DFT results

## TlCrO2Cl2 (space group Pmm2), sheet, 2-layer stack
HSE06 results
calculated band gap: 1.7 eV

## Zn8SSe7 (space group R3m), S_Se (q = 0) (site 1 of 7), 48 atoms/cell
vdW-DF-cx results
calculated widest gap near the Fermi level: 1.385 eV
calculated gap between filled and empty levels: 1.385 eV

## (110) MgHfPtPd surface (space group F-43m), slab thickness = 11.4 Å
HSE06 results
remark: doubtful
density of states within about 0.2 eV of the Fermi level: 0.473 states/eV per atom

## CaCuAu3Al8 (space group C2/m)
r2SCAN results
remark: doubtful: the cell and its end members may not have kept one structure
energy of mixing from CaCu4Al8 and CaAu4Al8 in the I4/mmm structure: -6.268 meV/atom

## (100) AlB2P2As surface (space group I-4m2), slab thickness = 8.6 Å
SCAN results
work function: 5.0 eV

## (11-20) Cd2HgZn2Se5 surface (space group R3m), slab thickness = 4.2 Å
LDA results
ionization energy: 5.8 eV

## fluorite-type CoSi2 (space group Fm-3m), Cd substituting for Si, 25% Cd
v2-sregTM results
density of states within about 0.4 eV of the Fermi level: 0.589 states/eV per atom

## PtB, (11-20) film, ~9 Å thick
PBEsol results
lattice constant a: 5.315 Å
lattice constant b: 5.595 Å
mean distance to the nearest neighbour: 1.992 Å
height between the outermost atoms: 7.524 Å